Computed values

Ca₂LaAuF₈ (I4/mmm)
functional: r2SCAN
calculated energy band gap: 2.29 eV

CdSb4O9 (P2/c), temperature: 300
functional: Boltzmann equation in PET-MAD, on a structure that the potential relaxed and DFT didn't
κ_C/(κ_P + κ_C) at 300 K (phonon BTE, ML potential): 13.63 %
four-phonon scattering fraction for heat-carrying phonons at 300 K (BTE, MLIP): 4.9 %
phonon mean free path at 50% cumulative lattice thermal conductivity at 300 K (BTE, machine-learning potential): 34.8 nm
BTE-calculated a-axis lattice thermal conductivity κ_L at T = 300 K using a machine learning potential (MLP): 2.11 W/m·K
lattice contribution to the thermal conductivity along b at 300 K (Boltzmann transport, ML interatomic potential): 2.71 W/m·K
lattice thermal conductivity κ_L in the c direction at 300 K from the phonon BTE with a machine learning interatomic potential: 3.11 W/m·K

Co₂ZnSi (110) (Fm-3m)
functional: r2SCAN
surface formation energy: 1.81 J/m²

titanium aluminum carbide 312 MAX phase
functional: r2SCAN+rVV10
density: 4.27 g/cm3
energy above the convex hull of competing phases: -9 meV/atom
atomisation energy per atom: 6.55 eV atom⁻¹
electronic density of states at the Fermi level N(E_F): 0.28 per eV per atom
observed: density = 4.25 g/cm³ (hexagonal)

Rb₂CuTaTe₄ (Fddd)
functional: r2SCAN+rVV10
formation energy: -0.75 eV atom⁻¹

Ba₃SbBO₃ (P6₃/mmc)
functional: HSE06
calculated energy band gap: 2.35 eV

Sc₃MoN₄ (P-1), start: HSE06
functional: GW (G0W0 from HSE06)
calculated energy band gap: 0.51 eV

AgHg₂AlTe₄ (I-42m)
functional: r2SCAN+rVV10
volume: 32.4 A^3/atom